Simulation summary

| Crystal | Case | Theory | Remark | Result |
|---|---|---|---|---|
| hydroxylated wurtzite ZnO(0001), with 5.6 bridging OH per nm² | reaction O-H* + ZrCp(NMe2)3 → O-Zr(C5H5)(NMe2)2* + HNMe2 (first ligand exchange), 1.08 nm² cell | RPBE//r2SCAN+rVV10 | not checked against measurements; other bonds change too; the polar slab has an unscreened field | ΔE_rxn from the separated reactants to the separated products -0.28 eV; energy of the adsorbed products relative to the separated reactants, before desorption 0.51 eV; desorption energy of the gas-phase product -0.79 eV |
| elementary step SiH2SiH2_ad → 2 SiH2_ad on Si-terminated NbSi2(10-12) | - | rev-vdW-DF2 | not checked against measurements; an adsorbate has partly split | ΔE of reaction with adsorbates at infinite separation -0.11 eV |
| dissociation of Al(CH3CH(CH2)CH3)2I* into Al(CH3CH(CH2)CH3)2* and I* on Al-terminated γ-TiAl(110) | - | optB88-vdW//rev-vdW-DF2 | this method puts whole depositions too far uphill | ΔE of reaction with adsorbates at infinite separation -0.04 eV |
| a-Al2O3 | reaction Al-O + HBr → Al-Br + H-O of one molecule with one Al-O bond, local geometry of one bond selected for a low transition state: length 1.88 Å, Al–O–Al angles involving it 94° and 131°, 5 O nearest neighbours at the attacked Al, 3 Al at the leaving O | PBE0-D3(BJ) on r2SCAN+rVV10 geometries | the same calculation in r2SCAN+rVV10 missed its lab check on reaction energies; a learned potential made the glass; other bonds change too; the search is unsure in glasses with a metal; the molecule falls apart with no barrier; the attacked bond doesn't fully break | reaction energy relative to the gas-phase molecule and the pristine glass (negative = exothermic) -0.35 eV |
| the reaction Ru(EtCp)* + H* → Ru* + EtCpH* on Ru(10-15) | EtCpH: 1-ethylcyclopentadiene | rev-vdW-DF2 | this method puts whole depositions too far uphill | ΔE of reaction with adsorbates at infinite separation 0.80 eV |
| CNH* dissociation to NH* + C* on β-Mo2N(001) (Mo/N termination) | - | RPBE//rev-vdW-DF2 | not checked against measurements; the program warned about an electronic state | ΔE of reaction with adsorbates at infinite separation -1.04 eV |
| decomposition of surface-bound CH3CHCH to surface-bound CH3CCH and hydrogen adatom on Ir(111) | - | r2SCAN+rVV10//rev-vdW-DF2 | not checked against measurements | ΔE of reaction with adsorbates at infinite separation -0.58 eV |
| amorphous HfO2 surface with an OH density of 6.7 nm⁻² | reaction O-H* + hexyne → O-(hexyne·H)* (hexyne = 3-hexyne), A = 1.19 nm² per cell | r2SCAN+rVV10 | not checked against measurements; one patch of a glass that a learned potential made | ΔE_r for forming the adsorbed products from the non-interacting reactants -1.93 eV |
| methylated a-SiO2 representing SiOCH, with surface densities of 2.8 nm⁻² for Si-CH3 and 1.4 nm⁻² for OH | reaction OH* + AcOH → OAc* + H2O (AcOH = acetic acid), A = 1.45 nm² per cell | r2SCAN+rVV10 | not checked against measurements; one patch of a glass that a learned potential made; the slab may have a lower form | ΔE_r for forming the adsorbed products from the non-interacting reactants -0.32 eV; ΔE_rxn (separated reactants → separated products) 0.08 eV; E_des of the gaseous product 0.40 eV |
| decomposition of surface-bound C2H5 to surface-bound C2H4 and hydrogen adatom on Rh(111) | - | r2SCAN+rVV10//rev-vdW-DF2 | not checked against measurements; the slab's lower magnetic state isn't used | ΔE of reaction with adsorbates at infinite separation -0.46 eV |
| hydroxylated m-ZrO2(-111) with 4.5 bridging OH/nm² | reaction [C4H8O]H* + Ru(EtCp)2 → [C4H8O]Ru(EtCp)* + EtCpH (Ru(EtCp)2 = bis(ethylcyclopentadienyl)ruthenium) at a full inhibitor layer of butanal (bound by butanal + H* → C4H9O*; 3.0 per nm²), A = 1.33 nm² per cell | r2SCAN+rVV10 | not checked against measurements; the separated products may be too high | ΔE_rxn (separated reactants → separated products) 1.39 eV |
| decomposition of surface-bound BBB to surface-bound B2 and boron adatom on Mo(110) | - | optB88-vdW//rev-vdW-DF2 | not checked against measurements | ΔE of reaction with adsorbates at infinite separation 0.65 eV |